Computed values

Formula & Symmetry & Theory & Result \\
\hline
trigonal sodium sulfite & P$\bar{3}$, trigonal & r²SCAN & electrons per atom (filled shells, S 3p) 2.1; band centre from the valence band top (filled shells, S 3p) -5.34 eV; electrons per atom (filled shells, O 2p) 5.0; band centre from the valence band top (filled shells, O 2p) -3.35 eV \\
trigonal SrIrTeO$_6$ & P$\bar{3}$1c, trigonal & r²SCAN & electrons per atom (filled shells, O 2p) 5.0; band centre from the valence band top (filled shells, O 2p) -4.13 eV \\
monoclinic CsRbPbSe$_2$ & C2/m, monoclinic & r²SCAN+rVV10 & electrons per atom (filled shells, Pb 6p) 2.0; electrons per atom (filled shells, Se 4p) 4.9; band centre from the valence band top (filled shells, Se 4p) -1.19 eV \\
In2Sn & C2/m & r²SCAN & electrons per atom (filled shells, In 5s) 1.3; band centre from the Fermi level (filled shells, In 5s) -4.81 eV; electrons per atom (filled shells, In 5p) 1.7; band centre from the Fermi level (filled shells, In 5p) -3.44 eV; electrons per atom (filled shells, Sn 5s) 1.5; band centre from the Fermi level (filled shells, Sn 5s) -6.77 eV \\
KAgF4 & I4/mcm & r²SCAN & electrons per atom (filled shells, K 3p) 6.0; band centre from the valence band top (filled shells, K 3p) -9.25 eV; electrons per atom (filled shells, Ag 4d) 8.9; band centre from the valence band top (filled shells, Ag 4d) -2.84 eV; electrons per atom (filled shells, F 2p) 5.6; band centre from the valence band top (filled shells, F 2p) -1.79 eV \\
rhombohedral Ba$_4$Ta$_2$WO$_{12}$ & R3m, rhombohedral & r²SCAN & electrons per atom (filled shells, Ba 5p) 5.9; band centre from the valence band top (filled shells, Ba 5p) -10.25 eV; electrons per atom (filled shells, Ta 5d) 2.5; band centre from the valence band top (filled shells, Ta 5d) -3.11 eV; electrons per atom (filled shells, W 5d) 3.1; band centre from the valence band top (filled shells, W 5d) -4.12 eV \\
C10H8N4O3S & P21 & r²SCAN+rVV10 & electrons per atom (filled shells, N 2p) 3.5; band centre from the valence band top (filled shells, N 2p) -5.05 eV; electrons per atom (filled shells, S 3p) 1.7; band centre from the valence band top (filled shells, S 3p) -6.99 eV \\
Ba4La2RuSbO12 & C2/m & r²SCAN & electrons per atom (filled shells, O 2p) 5.0; band centre from the valence band top (filled shells, O 2p) -2.15 eV \\